First-principles data

| Compound | Symmetry | System | Method | Result |
|---|---|---|---|---|
| RuSn | Pm-3m | neutral Sn vacancy, Sn-rich case, periodic cell with 32 atoms | SevenNet-l3i5 (machine-learned potential) | formation energy 0.35 eV |
| Nb2W3Mo4(0001) | P-3m1 | slab thickness = 16.6 Å | r2SCAN | density of states within about 0.2 eV of the Fermi level 0.601 states/eV per atom |
| Pd5Al3 | Pbam | - | PBEsol | density of states within about 0.4 eV of the Fermi level 0.322 states/eV per atom |
| MgYSn2 | I-42m | neutral Mg vacancy, 32-atom supercell, referenced to the pure elements | PBEsol | formation energy 1.38 eV |